PBEsol on r2SCAN geometries predicts that the recoil ejection of HfF from the surface of fluorinated monoclinic HfO2(001), with 7.6 bridging F per nm², then modified (O replaced by 2 F: 0.9 per nm²) (kick along the outward normal to the group HfF as a whole, which has 3 Hf-O and 3 Hf-F bonds to the surface and whose Hf lies 1.70 Å below the highest atom, 1.06 nm² cell at 0 K) (remark: not checked against measurements) has an unrelaxed binding energy of HfF (cost of removal as a neutral unit, all atoms fixed) of 20.34 eV.